DFT results

- 4H-silicon carbide, carbon–silicon divacancy, 4H stacking, Q = 0 e, electron spin 1, lattice positions Si (hexagonal) and C (quasi-cubic), symmetry ≈ Cs: DD-PBE0 on HSE06 geometries (remark: the ground state is unsure) net unpaired spin on all carbon atoms combined 1.86 electrons, net unpaired spin on all silicon atoms combined 0.14 electrons